Calculated properties

r2SCAN predicts that silicon nitride (P6$_{3}$/m) (structure type β-Si$_{3}$N$_{4}$, shear loading on (0001) parallel to [-12-10], other σ$_{ij}$ = 0) has a strain along the plane normal under 21% shear of -2.0 %, a strain along the plane normal under 24.5% shear of -2.6 %, a strain along the plane normal under 28% shear of -3.3 % and a strain along the plane normal under 28.9% shear of -3.7 %.
r2SCAN gives ZrN (Fm-3m) (in shear on (001) along [110], other stresses relaxed) a strain along the plane normal under 1.4% shear of 0.0 %, a strain along the plane normal under 3.5% shear of 0.0 %, a strain along the plane normal under 7% shear of 0.0 %, a strain along the plane normal under 10.5% shear of 0.2 %, a strain along the plane normal under 14% shear of 0.4 % and a strain along the plane normal under 17.5% shear of 0.8 %.
r2SCAN gives an ordered alloy with B substituting for 1 of 8 Ga atoms in gallium(III) arsenide (F-43m) (neutral Ga$_{7}$BAs$_{8}$ supercell, space group F-43m, (111)[11-2] shear, all other stress components relaxed) a strain along the plane normal under 42% shear of -1.0 %.
PBEsol predicts that Fe (Im-3m) (in shear on (110) along [1-11], other stresses relaxed) has a strain along the plane normal under 1.4% shear of 0.0 %, a strain along the plane normal under 3.5% shear of 0.1 %, a strain along the plane normal under 7% shear of 0.4 %, a strain along the plane normal under 10.5% shear of 1.0 %, a strain along the plane normal under 14% shear of 1.8 % and a strain along the plane normal under 17.5% shear of 2.6 %.
r2SCAN predicts that copper (Fm-3m) (fully relaxed (110)[1-10] shear deformation) has a strain along the plane normal under 15.8% shear of -2.4 % and a strain along the plane normal under 17.5% shear of -2.9 %.
r2SCAN predicts that silicon (Fd-3m) ((111)[11-2] shear at a constant hydrostatic pressure of 4 GPa, other stress components relaxed, stress and strain relative to the hydrostatic state) has a strain along the plane normal under 21% shear of 0.0 %, a strain along the plane normal under 24.5% shear of -0.2 %, a strain along the plane normal under 28% shear of -0.4 %, a strain along the plane normal under 31.5% shear of -0.8 %, a strain along the plane normal under 35% shear of -1.2 % and a strain along the plane normal under 38.5% shear of -1.6 %.
r2SCAN predicts that carbon (Fd-3m) (fully relaxed (111)[1-10] shear deformation) has a strain along the plane normal under 21% shear of 1.9 %, a strain along the plane normal under 24.5% shear of 2.5 %, a strain along the plane normal under 28% shear of 3.2 %, a strain along the plane normal under 29% shear of 3.7 %, a strain along the plane normal under 29.8% shear of 3.9 % and a strain along the plane normal under 30.6% shear of 4.5 %.
r2SCAN gives magnesia (Fm-3m) (fully relaxed (110)[1-10] shear deformation) (remark: past the first instability in r2SCAN) a strain along the plane normal under 17.5% shear of 3.0 %, a strain along the plane normal under 21% shear of 4.1 %, a strain along the plane normal under 24.5% shear of 5.4 %, a strain along the plane normal under 28% shear of 6.7 % and a strain along the plane normal under 31.5% shear of 8.1 %.
r2SCAN gives iridium (Fm-3m) ((100) equi-biaxial tensile straining with free Poisson relaxation perpendicular to the plane) (remark: past the first instability in r2SCAN) an out-of-plane strain at 14% biaxial strain of -15.4 %.
r2SCAN gives tantalum metal (Im-3m) ((100) equi-biaxial tensile straining with free Poisson relaxation perpendicular to the plane) an out-of-plane strain at 5% biaxial strain of -6.9 %, an out-of-plane strain at 6% biaxial strain of -7.9 %, an out-of-plane strain at 8% biaxial strain of -9.4 %, an out-of-plane strain at 10% biaxial strain of -10.4 %, an out-of-plane strain at 12% biaxial strain of -11.5 % and an out-of-plane strain at 14% biaxial strain of -12.6 %.
r2SCAN predicts that TiN (Fm-3m) (in shear on (111) along [-1-12], other stresses relaxed) (remark: past the first instability in r2SCAN) has a strain along the plane normal under 17.5% shear of 2.9 %, a strain along the plane normal under 21% shear of 4.1 %, a strain along the plane normal under 24.5% shear of 5.4 % and a strain along the plane normal under 28% shear of 6.8 %.
r2SCAN predicts that calcium fluoride (Fm-3m) (fluorite structure, (001)[100] shear, other stress components relaxed) (remark: past the first instability in r2SCAN) has a strain along the plane normal under 45.5% shear of 7.8 % and a strain along the plane normal under 49% shear of 9.1 %.
r2SCAN predicts that W (Im-3m) (under a constant hydrostatic pressure of 8 GPa, in shear on (112) along [-1-11], other stresses relaxed, stress and strain counted from the hydrostatic state) has a strain along the plane normal under 1.4% shear of 0.0 %, a strain along the plane normal under 3.5% shear of 0.0 %, a strain along the plane normal under 7% shear of 0.2 %, a strain along the plane normal under 10.5% shear of 0.5 %, a strain along the plane normal under 14% shear of 1.0 % and a strain along the plane normal under 17.5% shear of 1.5 %.
PBEsol gives Ni (Fm-3m) (in shear on (110) along [1-10], other stresses relaxed) a strain along the plane normal under 19.2% shear of -2.6 % and a strain along the plane normal under 21% shear of -3.1 %.
r2SCAN predicts that strontium titanium oxide (Pm-3m) (cubic perovskite-type, shear loading on the (001)[110] system, other σ$_{ij}$ = 0) (remark: in r2SCAN the structure is unstable, or nearly so, even before it's strained) has a strain along the plane normal under 21% shear of 2.3 %, a strain along the plane normal under 24.5% shear of 3.5 %, a strain along the plane normal under 28% shear of 5.3 %, a strain along the plane normal under 31.5% shear of 7.7 %, a strain along the plane normal under 35% shear of 10.8 % and a strain along the plane normal under 38.5% shear of 14.2 %.
r2SCAN gives elemental silver (Fm-3m) (fully relaxed (110)[1-10] shear deformation) a strain along the plane normal under 17.5% shear of -2.8 % and a strain along the plane normal under 21% shear of -3.9 %.
r2SCAN gives tungsten disilicide (I4/mmm) (C11b phase, sheared on the (110) plane in the [1-11] direction with the other stresses relaxed, hydrostatic pressure fixed at 4 GPa, stress and strain measured from the hydrostatically loaded state) a strain along the plane normal under 1.4% shear of 0.0 %, a strain along the plane normal under 3.5% shear of 0.1 %, a strain along the plane normal under 7% shear of 0.4 %, a strain along the plane normal under 10.5% shear of 0.8 %, a strain along the plane normal under 14% shear of 1.4 % and a strain along the plane normal under 17.5% shear of 2.2 %.
r2SCAN gives platinum dialuminide (Fm-3m) (fluorite structure, (001)[100] shear, other stress components relaxed) (remark: past the first instability in r2SCAN) a strain along the plane normal under 9.6% shear of -1.4 %, a strain along the plane normal under 10.5% shear of -1.7 % and a strain along the plane normal under 14% shear of -4.1 %.
r2SCAN gives silicon dioxide (P3$_{1}$21) (low-quartz structure, shear plane (11-20), shear direction [0001], all other stresses zero) (remark: the indices depend on the axes' setting, which may be turned 180° about c from the usual one) a strain along the plane normal under 10.5% shear of 2.9 %.